{"formula": "SrBaF2Cl2", "sg": "Imma", "xc": "LDA", "remark": "doubtful: it includes the strain energy of another functional's geometry", "E_mix (ref. BaFCl and SrFCl, both P4/nmm) [meV per atom]": 14.51}
{"formula": "GeBiSbTe4", "sg": "R3m", "case": "2D sheet, 1 layer", "xc": "r²SCAN+rVV10", "remark": "doubtful", "EA [eV]": 4.17}